C3H6N10O3 (P1, no. 1), at 4 GPa
functional: mBEEF
remark: doubtful
electron effective mass: 4.89 electron masses

C2H6Ca (P21/c, no. 14)
functional: rVV10
electron effective mass: 0.81 electron masses